Simulation summary

GaF3(01-12) (5-fold-coordinated site), ligand transfer F* + SOCl2 → Cl* + SOFCl, which hands Cl to a top Ga atom (originally bonded to 5 F), 2.01 nm² surface cell
functional: RPBE//r2SCAN+rVV10
remark: not checked against measurements; the ligand ends on another atom
reaction energy from the separated reactants to the separated products: -0.11 eV
energy of the desorbed gaseous product relative to its adsorbed state: -0.85 eV